We ran r2SCAN meta-GGA on rutile TiO₂ and found that its lowest optical phonon at the zone centre (negative if imaginary) is 109.6 cm⁻¹.